Calculated properties

We ran MACE-MPA-0 (machine-learned potential) on Ba₂TiSnO₆ (P4/mmm) and found that its minimum optical phonon frequency ω_min at the Γ point (imaginary modes negative) is -289.9 cm-1.
When SiGe (Pm) (-2% uniaxial strain along [001]) is calculated with Tersoff (force field), the minimum optical phonon frequency ω_min at the Γ point (imaginary modes negative) is 112.8 cm-1.
When Al₄NPAs₂ (Cm) is calculated with GFN1-xTB (tight binding), the minimum optical phonon frequency ω_min at the Γ point (imaginary modes negative) is 46.38 cm-1.
We ran SevenNet-0 (machine-learned potential) on Sc₂InN₃ (I4/mmm) (uniaxially strained by -2.25% along [001]) and found that its minimum optical phonon frequency ω_min at the Γ point (imaginary modes negative) is 140.6 cm-1.
When Eu₂SeTe (R-3m) is calculated with SevenNet-l3i5 (machine-learned potential), the minimum optical phonon frequency ω_min at the Γ point (imaginary modes negative) is 62.29 cm-1.
We ran SevenNet-l3i5+D3(BJ) (machine-learned potential) on rhombohedral molybdenum(IV) sulfide (-0.75% biaxial strain parallel to (0001)) and found that its minimum optical phonon frequency ω_min at the Γ point (imaginary modes negative) is 249.4 cm-1.
We ran DFT-LDA on MgCdNF (P3m1) (under 6 GPa) and found that its minimum optical phonon frequency ω_min at the Γ point (imaginary modes negative) is 63.59 cm-1.
We ran DFT (PBEsol) on InGaAl₂N₄ (Pm) (uniaxially strained by +1.5% along [100]) and found that its minimum optical phonon frequency ω_min at the Γ point (imaginary modes negative) is 115.9 cm-1, its direction-averaged optical dielectric constant is 5.709 and its mean long-wavelength refractive index is 2.389.
When LaAlPAs (P3m1) is calculated with MACE-MPA-0 (machine-learned potential), the minimum optical phonon frequency ω_min at the Γ point (imaginary modes negative) is 33.01 cm-1.
When BaSb₂ (P6/mmm) is calculated with TPSS, the minimum optical phonon frequency ω_min at the Γ point (imaginary modes negative) is -63.43 cm-1.
We ran MACE-MPA-0 (machine-learned potential) on Sn3CO8 (P3m1) and found that its minimum optical phonon frequency ω_min at the Γ point (imaginary modes negative) is -184.8 cm-1.
We ran SevenNet-0+D3(BJ) (machine-learned potential) on GaAlAs₂ (P3m1) (-1% biaxial strain parallel to (0001)) and found that its minimum optical phonon frequency ω_min at the Γ point (imaginary modes negative) is 72.40 cm-1.
When InAlNSb (P3m1) (uniaxially strained by +2% along [0001]) is calculated with DFT (PBE), the minimum optical phonon frequency ω_min at the Γ point (imaginary modes negative) is 63.71 cm-1.
We ran PET-MAD-S 1.6 (machine-learned potential) on ScH₂F (P4/mmm) and found that its minimum optical phonon frequency ω_min at the Γ point (imaginary modes negative) is -184.9 cm-1.
We ran GFN1-xTB (tight binding) on Al₅P₃As₂ (Cm) and found that its minimum optical phonon frequency ω_min at the Γ point (imaginary modes negative) is 66.92 cm-1.
When lithium tellurite (Cc) is calculated with MACE-MPA-0 (machine-learned potential), the minimum optical phonon frequency ω_min at the Γ point (imaginary modes negative) is 58.83 cm-1.
When trigonal tellurium (under 3 GPa) is calculated with DFT-LDA, the minimum optical phonon frequency ω_min at the Γ point (imaginary modes negative) is 79.82 cm-1.
We ran PET-MAD-S 1.6+D3(BJ) (machine-learned potential) on In₂AlSb₃ (P3m1) and found that its minimum optical phonon frequency ω_min at the Γ point (imaginary modes negative) is 33.36 cm-1.
We ran PET-OMat-S (machine-learned potential) on an ultrathin sheet of CaH₂O₂ (-1.5% in-plane biaxial strain) and found that its minimum optical phonon frequency ω_min at the Γ point (imaginary modes negative) is 239.4 cm-1.
When zinc-blende HgSe (F-43m) (-1.2% biaxial strain in the (111) plane) is calculated with PET-MAD-S 1.6 (machine-learned potential), the minimum optical phonon frequency ω_min at the Γ point (imaginary modes negative) is 113.1 cm-1.
When gallium(II) sulfide (R3m) is calculated with PBE+D3(BJ), the minimum optical phonon frequency ω_min at the Γ point (imaginary modes negative) is 69.57 cm-1.
We ran SevenNet-l3i5 (machine-learned potential) on PdNi₂ (P-3m1) and found that its minimum optical phonon frequency ω_min at the Γ point (imaginary modes negative) is 83.70 cm-1.
When Sc2Ti2O7 (C2/m) (-0.75% uniaxial strain along [100]) is calculated with DFT (PBEsol), the minimum optical phonon frequency ω_min at the Γ point (imaginary modes negative) is 94.59 cm-1, the direction-averaged optical dielectric constant is 4.671 and the mean long-wavelength refractive index is 2.161.
We ran DFT (PBEsol) on AuCuSn₂ (Pmma) and found that its minimum optical phonon frequency ω_min at the Γ point (imaginary modes negative) is 32.35 cm-1.
When Ge₂ZrSnO₆ (Fm-3m) is calculated with DFT (PBE), the minimum optical phonon frequency ω_min at the Γ point (imaginary modes negative) is -259.9 cm-1.
When SnC₂O₆ (C2) is calculated with DFT (PBEsol), the minimum optical phonon frequency ω_min at the Γ point (imaginary modes negative) is 83.76 cm-1.
When GeSiO₄ (Cmmm) (-1% biaxial strain parallel to (100)) is calculated with DFT (PBE), the minimum optical phonon frequency ω_min at the Γ point (imaginary modes negative) is 179.8 cm-1 and the direction-averaged optical dielectric constant is 3.873.
We ran MACE-MPA-0 (machine-learned potential) on W₂MoSi₆ (C2/m) (-0.5% biaxial strain parallel to (010)) and found that its minimum optical phonon frequency ω_min at the Γ point (imaginary modes negative) is 119.0 cm-1.
When Sc₃MoN (Pm-3m) is calculated with DFT (PBEsol), the minimum optical phonon frequency ω_min at the Γ point (imaginary modes negative) is 136.5 cm-1.
We ran PET-OMat-S+D3(BJ) (machine-learned potential) on SnSSe (P6₃mc) (+1.5% biaxial strain parallel to (0001)) and found that its minimum optical phonon frequency ω_min at the Γ point (imaginary modes negative) is 26.27 cm-1.
We ran DFT (PBEsol) on Zn2SeTe (P3m1) and found that its minimum optical phonon frequency ω_min at the Γ point (imaginary modes negative) is 41.69 cm-1.
We ran DFT (PBE) on MnNiAg₂ (P4/mmm) and found that its minimum optical phonon frequency ω_min at the Γ point (imaginary modes negative) is 109.9 cm-1.